{"compound": "Zr6In2C", "space_group": "P4/mmm", "method": "r2SCAN meta-GGA", "interband ε2 (0.5 eV)": 64, "interband ε2 (0.75 eV)": 36, "interband ε2 (1 eV)": 29, "interband ε2 (1.25 eV)": 22, "interband ε2 (1.5 eV)": 18, "interband ε2 (2 eV)": 22}
{"compound": "monoclinic La₂PdSn₂", "space_group": "C2/m, No. 12", "method": "r2SCAN meta-GGA", "interband ε2 (0.5 eV)": 32, "interband ε2 (0.75 eV)": 26, "interband ε2 (1 eV)": 20, "interband ε2 (1.25 eV)": 22, "interband ε2 (1.5 eV)": 18, "interband ε2 (2 eV)": 15}
{"compound": "monoclinic Zr₄TiBi", "space_group": "C2/c, No. 15", "method": "r2SCAN meta-GGA", "interband ε2 (3 eV)": 16, "interband ε2 (5 eV)": 9.5}
{"compound": "orthorhombic Sr₄Zn₃In", "space_group": "Pmm2, No. 25", "method": "r2SCAN meta-GGA", "interband ε2 (0.5 eV)": 47, "interband ε2 (0.75 eV)": 30, "interband ε2 (1 eV)": 24, "interband ε2 (1.25 eV)": 21, "interband ε2 (1.5 eV)": 13, "interband ε2 (2 eV)": 6.5}